Calculated properties

InVC₂ in R3m, #160, neutral vacant In site, 28-atom simulation cell; DFT-PBEsol (remark: doubtful: the moment doesn't fit the electron count, so bands are partly filled on this k-mesh); total spin magnetic moment of the cell 1.181 μ_B; highest spin moment of any atom 0.099 μ_B